Computed values

2H-aluminum nitride, sodium dopant on an aluminum site, charge 0, spin 1, about Cs symmetry, nucleus: N with 4 Al at 1.87 to 1.90 Å, 2.85 Å from the atom with the most spin, mean of 2 alike
functional: PBEsol on HSE06 geometries
a_iso(¹⁴N): 1.10 MHz
dipolar hyperfine coupling T of ¹⁴N (A∥ = A_iso + 2T): 1.68 MHz
¹⁴N quadrupole coupling constant e²qQ/h: -0.10 MHz
integrated spin magnetization in the atom's Voronoi volume: 0.062 electrons

hexagonal boron nitride, vacancy–carbon defect pair (V_B–C_B), at the measured lattice, charge -1, spin 1/2, about Cs symmetry, nucleus: N with 3 B at 1.44 to 1.50 Å, 2.47 Å from the atom with the most spin
functional: PBEsol on HSE06 geometries
a_iso(¹⁴N): 8.94 MHz
dipolar hyperfine coupling T of ¹⁴N (A∥ = A_iso + 2T): 1.35 MHz
¹⁴N quadrupole coupling constant e²qQ/h: 0.20 MHz
integrated spin magnetization in the atom's Voronoi volume: 0.022 electrons